First-principles data

DFT (r2SCAN) run on Al8MgSr3 (No. 160), tin-for-aluminum substitution (Sn_Al) (site 2 of 4), sublattice concentration 1/32 (remark: doubtful) finished: DOS near E_F (about ±0.4 eV) = 0.493 states/eV per atom
DFT (r2SCAN) run on Al4V2Y (No. 139), neutral missing vanadium atom (Va_V), supercell of 28 atoms (remark: doubtful: the cells may be in different spin or electronic states, so their differences needn't come from the stated change) finished: DOS near E_F (about ±0.4 eV) = 0.503 states/eV per atom
DFT (r2SCAN) run on TiTa2NbCo8 (Pmm2), neutral Ta vacancy (next to 12 Co, 2 Nb and 2 Ta), 24-atom cell finished: average outward relaxation of the first-neighbor shell around the defect = -0.054 Å, greatest distance moved by any host atom = 0.242 Å
PBEsol+DMFT run on TlRuOCl4, neutral missing thallium atom (v_Tl) in a sheet, supercell of 28 atoms finished: largest screened d-shell local moment in the paramagnetic phase = 0.209 μB, largest unscreened (instantaneous) d-shell local moment = 1.611 μB
r2SCAN-L run on PdF4(100) (No. 43), t_film = 11.5 Å finished: EA = 8.58 eV
r2SCAN+D3(BJ)+SOC run on AlRu4Hf3 (No. 166), tungsten-for-hafnium substitution (W_Hf) (14-fold site), sublattice concentration 1/12 finished: DOS near E_F (about ±0.4 eV) = 0.290 states/eV per atom
MS2 run on HfZr2N2O3 (Cm), neutral N vacancy (site 3 of 4), 32-atom cell finished: theoretical maximum gap around the Fermi energy = 1.392 eV, theoretical electronic gap between occupied and empty levels = 0.000 eV
r2SCAN+SOC run on In6AuPd5 (No. 10), neutral missing palladium atom (v_Pd) (site 2 of 3), 24-atom cell, chemical potentials of the pure elements (remark: doubtful: it includes the strain energy of another functional's geometry) finished: E_f = 0.90 eV
vdW-DF-C09 run on ZnCdMgTe3, (010) film, thickness t ≈ 9 Å (ordered-cell indices), S substitution at the outermost Te sites finished: valence band maximum below the vacuum level = 5.47 eV
DFT-LDA run on In2Sc2La2O (No. 139), neutral hydrogen interstitial (H_i), supercell of 35 atoms finished: DOS near E_F (about ±0.4 eV) = 0.612 states/eV per atom
r2SCAN+rVV10 run on HgCd3Mg2S6 (No. 8), bismuth-for-sulfur substitution (Bi_S) (next to 3 Cd and 1 Mg), sublattice concentration 1/18 finished: net spin magnetic moment per cell = 1 μB, maximum spin magnetic moment on a single atom = 0.300 μB
TM run on AlAu (No. 63), indium-for-aluminum substitution (In_Al), sublattice concentration 1/12 (remark: doubtful: it includes the strain energy of another functional's geometry) finished: ΔE_sub = 0.40 eV
hybrid DFT (HSE06) run on SnCu2Ca2(010) (No. 15), t_film = 5.6 Å finished: work function φ = 2.67 eV
DFT (r2SCAN) run on Mo3Ta2 (No. 139), neutral antisite molybdenum on the tantalum sublattice (Mo_Ta), supercell of 25 atoms finished: greatest distance moved by any host atom = 0.025 Å
SevenNet-0 (machine-learned potential) run on Lu2SiGeO7 (Cm) finished: bulk elastic modulus = 142 GPa
WC run on PtZr2HfSe8 (No. 10) finished: theoretical maximum gap around the Fermi energy = 0.355 eV, theoretical electronic gap between occupied and empty levels = 0.355 eV
MACE-MPA-0 (machine-learned potential) run on ZnNi3Ca2Si4 (No. 21), palladium-for-nickel substitution (Pd_Ni) (4-fold site), sublattice concentration 1/9 finished: ΔE_sub = -0.49 eV
DFT (r2SCAN) run on IrFe3Si4 (No. 146), aluminum-for-silicon substitution (Al_Si) (next to 6 Fe, 1 Ir and 6 Si), sublattice concentration 1/16 finished: lattice parameter along the a axis = 6.413 Å, c-axis length = 7.885 Å, ΔV/V (per-atom volumes) = 0.970 %
MGGAC run on RhNaRb2Br6, (10-10) film, thickness t ≈ 13 Å (ordered-cell indices), K substitution at the outermost Rb sites finished: theoretical bandgap energy = 2.57 eV
AM05 run on In4CuIr (No. 69) finished: DOS near E_F (about ±0.4 eV) = 0.516 states/eV per atom
DFT-LDA run on MnPdTe2 (R3m), sheet, 2 layers finished: magnetic moment = 0.89 μB per atom
r2SCAN+rVV10 run on Lu2Si2O7 (No. 14) (remark: doubtful) finished: hole effective mass m_h* harmonically averaged over directions = 1.855 m_0
BEEF-vdW run on La3Cu (Pnma), Lu substituting for La (15-fold site), 1 in 24 (remark: doubtful: it includes the strain energy of another functional's geometry) finished: ΔE_sub = 0.09 eV
rev-vdW-DF2 run on PtSnS4 (No. 156), neutral antisite sulfur on the platinum sublattice (S_Pt), 24-atom cell, chemical potentials of the pure elements finished: E_f = 2.36 eV